compound, symmetry, case, method, result
monoclinic ordered Cd₀.₅Zn₀.₂₅Hg₀.₂₅Se₀.₅Te₀.₅, "Cm, no. 8", -, DFT-PBEsol, average bond length from Zn to its 4 closest atoms 2.538 Å; average bond length from Hg to its 4 closest atoms 2.724 Å
Mo₂V₅, -, "(100) thin film, about 9 Å thick ({332} on the underlying cubic axes), with Ta for the outermost V", HISS, electron work function 3.6 eV